Computed values

With HSE06 on r²SCAN geometries, we obtain for a Ga atom (neighbours O at 1.84, 1.86, 1.86, 1.94 and 2.10 Å; nearest metal Ga at 2.87 Å; 4.7 Å from the defect) at an O vacancy holding one H (charge 0; as H on metal; the missing O was bonded to 3 Ga; nearest metals Ga at 1.4 Å, Ga at 1.8 Å, Ga at 2.6 Å, Ga at 3.4 Å and Ga at 3.5 Å) in a-Ga₂O₃ (remark: not checked against measurements; a learned potential made the glass; this method's Ga and In couplings were 30 to 70% too small in two measured radicals; the isotropic part lacks core polarization; this form is never the stable one in HSE06) an isotropic ⁶⁹Ga hyperfine coupling of 58.2 MHz, a principal ⁶⁹Ga hyperfine value (smallest in size) of 55.3 MHz, a principal ⁶⁹Ga hyperfine value (middle in size) of 55.5 MHz and a principal ⁶⁹Ga hyperfine value (largest in size) of 63.7 MHz.
With LAK on r²SCAN geometries, we obtain for a Ga atom (neighbours O at 1.81, 1.81 and 1.87 Å; nearest metal Zn at 2.82 Å; 1.55 Å from the defect) with the most spin in its sphere at an O vacancy (charge +1; the missing O was bonded to 2 In, 1 Ga and 1 Zn; nearest metals Ga at 1.5 Å, Zn at 2.0 Å, In at 2.1 Å, In at 2.6 Å and Zn at 3.3 Å) in amorphous phase of InGaZnO₄ (3 K/ps quench) (remark: not checked against measurements; a learned potential made the glass; the isotropic part lacks core polarization; this form is never the stable one in HSE06) an isotropic ⁶⁹Ga hyperfine coupling of 1118 MHz, a principal ⁶⁹Ga hyperfine value (smallest in size) of 1060 MHz, a principal ⁶⁹Ga hyperfine value (middle in size) of 1061 MHz and a principal ⁶⁹Ga hyperfine value (largest in size) of 1233 MHz.